We ran r²SCAN with HSE06 band edges on a substitutional Er impurity at the Y site (Er_Y) in Y₃ScO₆ (space group No. 148) (growth conditions giving the lowest defect formation energy) (remark: further charges may be stable) and found that its defect formation energy at the valence band maximum (q = 0) is 0.09 eV. We ran r²SCAN+rVV10 with HSE06 band edges on a Te antisite on the Cd site (Te_Cd) in ordered Mg₀.₇₅Cd₀.₂₅Te (space group No. 115) and found that its E_ZPL (hole capture, initial charge -1) is 1.71 eV, its Franck–Condon relaxation energy on hole trapping by the -1 charge state is 0.89 eV, its mean energy of the phonons coupled to hole capture by a centre of charge -1 is 11 meV, its lower bound to the Huang-Rhys S factor for hole capture at a centre in charge state -1 is 83.6, its ΔEb (classical, nonradiative hole capture, q = -1) is 0.19 eV and its peak emission energy Eem for hole capture at charge -1 (if radiative) is 0.81 eV.